Simulation summary

HSE06 + Boltzmann transport with a constant mean free path gives LuPdGe in Imm2 (r2SCAN structure, axes a < c < b) (remark: the same calculation in r2SCAN missed its lab check; so anisotropic that a polycrystal's value can lie far from the mean) an apparent Hall density at T = 295 K based on the magnitude of the average RH of 1.76 ×10²² cm⁻³ and a Hall mobility per nm of mean free path at 295 K of 1.30 cm2/V·s.
HSE06 + Boltzmann transport with a constant mean free path gives Mg2Pd in Fd-3m (r2SCAN structure) (remark: the same calculation in r2SCAN missed its lab check) an apparent Hall density at T = 295 K based on the magnitude of the average RH of 8.24 ×10²² cm⁻³ and a Hall mobility per nm of mean free path at 295 K of 0.453 cm2/V·s.